First-principles data

* α-cristobalite SiO2(101) slab with single (Q3) silanols at a coverage of 4.9 nm⁻², C atom (in C4H13MoN2; bonded to 3 H and N; 2.5 Å above the adsorbate-free surface's top heavy atom; one of 2 alike) of the adsorbed product of the step O-Mo(NMe2)3* → O-MoH(NMe2)2* + MeN=CH2 (earlier: Mo(NMe2)4 binds at O-H and loses NMe2 as HNMe2), surface coverage 0.61 nm⁻²: r²SCAN ΔSCF on r²SCAN+rVV10 geometries (remark: its lab check passed, but had no case like this; not fully relaxed in its magnetic state; the product may have lower forms) core-level C 1s binding energy (from the vacuum level of the adsorbate-free surface, calibrated to one measured line) 291.53 eV
* pristine Ir(111), C atom (in C14H17Ru; bonded to 3 H and C; 4.9 Å above the adsorbate-free surface's top heavy atom) of reacted Ru(EtCp)2 (split into C14H17Ru (on Ir) and H (on Ir)), surface coverage 0.98 nm⁻²: r²SCAN ΔSCF on r²SCAN+rVV10 geometries (remark: its lab check passed, but had no case like this; other products may be lower; the hole is probably overscreened in this small cell; a charge-transfer final state, so the main line may lie higher) core-level C 1s binding energy (from the Fermi level, calibrated to one measured line) 285.35 eV
* unpassivated silicon (100) in the p(2×2) tilted-dimer structure, C atom (bonded to 2 H, C and Al; C-C 1.52 Å, C-Al 2.03 Å) of intact adsorbed AlEt3, surface coverage 0.85 nm⁻²: PBEsol ΔSCF on r²SCAN+rVV10 geometries (remark: its lab check passed, but had no case like this; at best metastable, as a reacted form is lower) core-level C 1s binding energy (from the vacuum level of the adsorbate-free surface, calibrated to one measured line) 288.10 eV
* hydroxyl-terminated α-Al2O3(0001) at a bridging OH coverage of 15.3 nm⁻², C atom (in C2H6AlO3; bonded to 2 H, O and Al) of the adsorbed product of the step O-AlMe2* + O3 → O-AlMe(CH2-OOOH)* (earlier: AlMe3 monomer binds at O-H and loses Me as CH4), surface coverage 0.73 nm⁻²: r²SCAN ΔSCF on r²SCAN+rVV10 geometries (remark: its lab check passed, but had no case like this; the product may have lower forms) core-level C 1s binding energy (from the vacuum level of the adsorbate-free surface, calibrated to one measured line) 288.85 eV
* Ru(0001)-(1×1)-H with H in all fcc hollows, C atom (in C4H10AlO; bonded to 3 H and Al) of reacted AlMe2(OiPr) (split into C4H10AlO (on Ru) and CH4 (with H from the slab, with no bond to the surface)), surface coverage 0.99 nm⁻²: r²SCAN ΔSCF on r²SCAN+rVV10 geometries (remark: its lab check passed, but had no case like this; other products may be lower) core-level C 1s binding energy (from the Fermi level, calibrated to one measured line) 283.32 eV
* bare TiN(100), C atom (bonded to 3 H and C) of intact adsorbed EtOH, coverage 0.86 per nm²: r²SCAN ΔSCF on r²SCAN+rVV10 geometries (remark: its lab check passed, but had no case like this; the hole is probably overscreened in this small cell) core-level C 1s binding energy (from the Fermi level, calibrated to one measured line) 286.49 eV
* NH2/NH-terminated β-Si3N4(0001) with 6.0 NH2 nm⁻² and 6.0 NH nm⁻², C atom (in C4H8O; bonded to 3 H and C) of reacted butanal (turned into C4H10NO (with NH2 from the slab, on Si)), surface coverage 0.67 nm⁻²: r²SCAN ΔSCF on r²SCAN+rVV10 geometries (remark: its lab check passed, but had no case like this; other products may be lower) core-level C 1s binding energy (from the vacuum level of the adsorbate-free surface, calibrated to one measured line) 289.60 eV
* monoclinic HfO2(-111) hydroxylated to 2.3 bridged and 2.3 terminal OH groups/nm², C atom (bonded to 2 H, C and I) of intact adsorbed EtI, surface coverage 0.76 nm⁻²: r²SCAN ΔSCF on r²SCAN+rVV10 geometries (remark: its lab check passed, but had no case like this) core-level C 1s binding energy (from the vacuum level of the adsorbate-free surface, calibrated to one measured line) 290.81 eV
* Mo(110) surface with a 1/2 ML (2×1) oxygen overlayer in threefold sites, C atom (bonded to 2 C, and to 3 Mo of the surface; one of 2 alike) of intact adsorbed 3-hexyne, surface coverage 0.89 nm⁻²: PBEsol ΔSCF on r²SCAN+rVV10 geometries (remark: its lab check passed, but had no case like this; a bond of the surface opens) core-level C 1s binding energy (from the Fermi level, calibrated to one measured line) 283.85 eV
* clean RuAl(110) surface, C atom (bonded to 3 H and In, and to Ru of the surface; one of 2 alike) of intact adsorbed InMe3, surface coverage 1.00 nm⁻²: RPBE ΔSCF on r²SCAN+rVV10 geometries (remark: its lab check passed, but had no case like this; at best metastable, as a reacted form is lower) core-level C 1s binding energy (from the Fermi level, calibrated to one measured line) 283.39 eV
* bare CoSi2(111), ending in a Si-Co-Si trilayer, C atom (in C4F5; bonded to 2 C, and to Co of the surface) of reacted hexafluorobutadiene (split into C4F5 (on Co and Si) and F (on Si)), coverage 0.91 per nm²: r²SCAN ΔSCF on r²SCAN+rVV10 geometries (remark: its lab check passed, but had no case like this; other products may be lower) core-level C 1s binding energy (from the Fermi level, calibrated to one measured line) 283.08 eV
* gaseous (tert-butylimido)tris(diethylamido)tantalum (Ta(NtBu)(NEt2)3), C atom (bonded to 3 H and C; C-C 1.53 Å; one of 3 alike), isolated molecule: r²SCAN ΔSCF on r²SCAN+rVV10 geometries (remark: its lab check passed, but lacked some of these elements) core-level C 1s binding energy (from the vacuum level, calibrated to one measured line) 289.68 eV, core-level C 1s binding-energy shift (relative to C bonded to 4 H in gaseous CH4) -1.16 eV, initial-state part of the C 1s shift (relative to C bonded to 4 H in gaseous CH4) -0.05 eV, final-state (screening) part of the C 1s shift (relative to C bonded to 4 H in gaseous CH4) -1.11 eV